We ran HSE06+D3(BJ) on SeAt in P-1 and found that its calculated band gap is 1.46 eV.

We ran evGW@r2SCAN on In2Al2P3Sb in R3m, No. 160 (+2% isotropic strain within the (11-20) plane) and found that its calculated band gap is 1.12 eV.

When ordered GeS0.5Te0.5 in Cm, No. 8 (+1% isotropic strain within the (001) plane) is calculated with r2SCAN0, the calculated band gap is 1.40 eV.

We ran HISS on AgCuZnPbTe4 in I-4, No. 82 and found that its calculated band gap is 0.00 eV.

When NaCaP in P-62m, No. 189 is calculated with HSE06, the calculated band gap is 2.06 eV.

When TaMo2S2Se4 in P3m1, No. 156 is calculated with HSE06, the calculated band gap is 0.00 eV.

We ran HSE06 on AlSbO3 in R3m, No. 160 and found that its calculated band gap is 4.24 eV.

We ran PBEsol+DMFT on YCo2Zn in R3m, No. 160 and found that its calculated band gap is 0.00 eV.

We ran M06-SX on Ta2Pb in I4/mmm, No. 139 (-3.6% biaxial (110) strain at constant perpendicular cell length) and found that its calculated band gap is 0.00 eV.

When B2AsN in P-4m2, No. 115 (external pressure of 4 GPa) is calculated with B3PW91, the calculated band gap is 1.20 eV.

When La2Zr2O5Se2 in I4/mmm, No. 139 (external pressure of 6 GPa) is calculated with r2SCANh+SOC, the calculated band gap is 2.54 eV.

When Y3AuAl3Si2 in P-62m, No. 189 is calculated with optB88-vdW, the calculated band gap is 0.00 eV.

When HfPbO4 in Pmmm, No. 47 (at the lattice parameters of HfSnO4) is calculated with HSE06, the calculated band gap is 2.51 eV.

When InGa2P3 in P3m1, No. 156 (+0.8% isotropic strain within the (0001) plane) is calculated with SG4, the calculated band gap is 0.96 eV.

When ZnCrF6 in R-3, No. 148 is calculated with HISS, the calculated band gap is 4.50 eV.

In the lab, AsS (α-realgar, P21/c) shows a band gap of 2.4 eV. We ran HSE06+D3(BJ) on arsenic monosulfide in C2/m, No. 12 (remark: doubtful) and found that its calculated band gap is 0.27 eV.

Experiment gives unstrained ZnO (wurtzite, P63mc) a band gap of 3.4 eV (300 K). When zinc oxide in P3m1, No. 156 (+1.2% isotropic strain within the (0001) plane) is calculated with HSE06, the calculated band gap is 2.40 eV.

When Rb2CuF5 in P4/mmm, No. 123 is calculated with HSE06 (remark: not the ground state), the calculated band gap is 2.30 eV.

When Li2Mg2TlGaO6 in C2, No. 5 (+1.5% biaxial (001) strain at constant perpendicular cell length) is calculated with HSE06, the calculated band gap is 2.96 eV.

We ran r2SCAN on AuInSe2 in R3m, No. 160 (at the lattice parameters of TlInSe2) and found that its calculated band gap is 0.00 eV.

When SbSCl in C2/m is calculated with r2SCAN+D3(BJ), the calculated band gap is 1.61 eV.

When Zr2Ag3 in P4/nmm, No. 129 (+2% biaxial (100) strain at constant perpendicular cell length) is calculated with HSE06, the calculated band gap is 0.00 eV.

We ran r2SCAN on Sn3SSeTe in Cm, No. 8 and found that its calculated band gap is 0.26 eV.

We ran M06-HF on Cd6S5Se in C222, No. 21 and found that its calculated band gap is 6.57 eV.